DFT-PBEsol gives the (001) surface of B20 RhGe (P213) (4.8 Å film) a WF of 4.58 eV.
SevenNet-l3i5 (machine-learned potential) gives a neutral Co vacancy in RuCoSi2 (P21) (32-atom cell, from the pure elements) an E_form of 0.96 eV.
HSE06@PBE gives a sheet of 2H-WSSe (thickness of 2 layers) (remark: doubtful) an E_vac − E_VBM of 4.50 eV.
DFT (LDA) predicts that the (001) facet of orthorhombic nickel germanide (t_film = 11.5 Å) (remark: doubtful: it includes the strain energy of another functional's geometry) has a surface formation energy of 1.93 J m⁻².
PBE0+D4 predicts that Hg1 Mg3 O6 Zn2 (C2) has a calculated band gap Eg of 3.18 eV.
DFT-PBE gives the (11-20) facet of C2 Si1 Ti1 (P3m1) (t_film = 4.8 Å) a mean distance to the closest neighbouring atom of 1.890 angstrom, an extent of the slab's atomic coordinates along the surface normal of 3.421 angstrom and a minimum distance between any two atoms of 1.795 angstrom.
optB88-vdW predicts that the (11-20) facet of Mg1 Pb3 (P-6m2) (t_film = 3.5 Å) has a surface formation energy of 0.55 J m⁻².
DFT-PBEsol gives Cd2 F1 H3 (Pn-3m) (remark: doubtful: it includes the strain energy of another functional's geometry) a ΔE_mix vs. Fm-3m CdF2 and Fm-3m CdH2 of 0.874 meV atom⁻¹.